* RhAsS [P2₁3], (110) facet, t_film = 8.1 Å: HSEsol calculated lowest direct bandgap 0.554 eV
* NaAg2Cl3 [I4/mmm]: hybrid DFT (HSE06) calculated lowest direct bandgap 4.378 eV
* In₃PSb₂ [Cm], (010) facet, t_film = 20.1 Å: HSE12s calculated lowest direct bandgap 0.801 eV
* WZn₂MgN₄ [I-42m]: HISS calculated lowest direct bandgap 4.235 eV
* Te2As2Se [R-3m], sheet, 3 layers: HSE03 calculated lowest direct bandgap 1.003 eV
* ZnInNO [Pca21], (100) surface, 5.9 Å film: DFT (r2SCAN) calculated lowest direct bandgap 0.896 eV
* InSiTe3 [P-31m]: GAM calculated lowest direct bandgap 0.819 eV
* AlBiO₃ [Pcca], (001) facet, t_film = 19.6 Å: HISS+SOC calculated lowest direct bandgap 3.322 eV
* ordered Cd₀.₈Zn₀.₂S, film, in (010) orientation,, ~10 Å thick ({110} of the parent cubic lattice), outermost S replaced by O: HSEsol calculated lowest direct bandgap 1.947 eV
* MgBa₂O₃ [C2/c], (001) facet, t_film = 18.7 Å: SG4 calculated lowest direct bandgap 2.793 eV
* MgBaAsF [P4/nmm], (100) facet, t_film = 6.5 Å: hybrid DFT (HSE06) calculated lowest direct bandgap 1.705 eV
* Sr₂GeAsSb [P-1], (100) facet, t_film = 13.5 Å: rVV10 calculated lowest direct bandgap 0.783 eV
* Mg₃V₂O₈ (magnesium orthovanadate) [R-3m], (0001) facet, t_film = 4.6 Å: DFT (r2SCAN) calculated lowest direct bandgap 0.644 eV [experiment: bulk Mg3V2O8 (Cmce): optical gap = 3.85 eV (fundamental absorption boundary, optical absorption)]
* Ga2Al3As2Sb3 [R3m]: HSE12s calculated lowest direct bandgap 0.484 eV
* ordered PbSe₀.₄Te₀.₆ [Immm], (100) facet, t_film = 8.9 Å: HISS (remark: doubtful: the cells may differ in a second way, such as a distortion that only some of them made, so their differences needn't come from the stated change) calculated lowest direct bandgap 1.518 eV
* ZnCsI₃ [C2/m], (110) facet, t_film = 8.2 Å: WC calculated lowest direct bandgap 3.436 eV
* ZrSnSe4 [Cmc21], sheet, 3 layers: rVV10 calculated lowest direct bandgap 0.533 eV
* LuH₂O₂Cl [P2₁/m]: optB88-vdW calculated lowest direct bandgap 4.803 eV
* BaH₄O₂Br₂ [C2/c], (001) facet, t_film = 15.2 Å: DFT-PBEsol calculated lowest direct bandgap 4.480 eV
* GaTaO4 [Pnc2], (010) surface, 11.6 Å film: HISS calculated lowest direct bandgap 5.679 eV
* ordered GaP₀.₆As₀.₄ [Imm2]: DFT-PBEsol calculated lowest direct bandgap 1.131 eV [experiment: GaP0.6As0.4 (alloy, F-43m): smallest direct gap = 2.16 eV (polycrystal, 1e+17 carriers per cm³, 300 K, electroreflectance)]
* ordered Cd₀.₈Zn₀.₂Te [I-4], (100) facet, t_film = 20.2 Å: N12-SX calculated lowest direct bandgap 1.627 eV [experiment: Cd0.8Zn0.2Te (alloy, F-43m): optical gap = 1.57 eV (300 K, transmission cut-on energy, optical transmission)]
* NaBi3O4Br2 [Amm2]: DFT-PBEsol calculated lowest direct bandgap 2.464 eV
* Bi₅SbS₄Te₅ [Cm], freestanding sheet, 1-layer: HISS+SOC calculated lowest direct bandgap 0.896 eV, harmonic average of the effective mass of holes over crystal directions 0.837 m0
* CoCl3 [P-31m], sheet, 1 layer: DFT (r2SCAN) calculated lowest direct bandgap 1.869 eV
* Na2HgSnSe4 [I-4]: AM05 calculated lowest direct bandgap 1.246 eV
* BiBaLi [P4/nmm], (100) facet, t_film = 10.0 Å: WC calculated lowest direct bandgap 0.698 eV
* PbCdZn2Se4 [I-4], (100) surface, 15.3 Å film: r2SCAN+SOC calculated lowest direct bandgap 1.667 eV
* Na2HOBr [P21/m]: DFT (r2SCAN) calculated lowest direct bandgap 4.298 eV
* vacancy-ordered double perovskite potassium hexachlorotitanate: HISS calculated lowest direct bandgap 4.153 eV
* Mg₂SeI₂ [R-3m], freestanding sheet, 1-layer: r2SCAN+rVV10 calculated lowest direct bandgap 3.776 eV
* CsHSe, film, in (100) orientation,, around 10 Å in thickness, indices relative to the ordered structure's axes: HISS+SOC calculated lowest direct bandgap 3.823 eV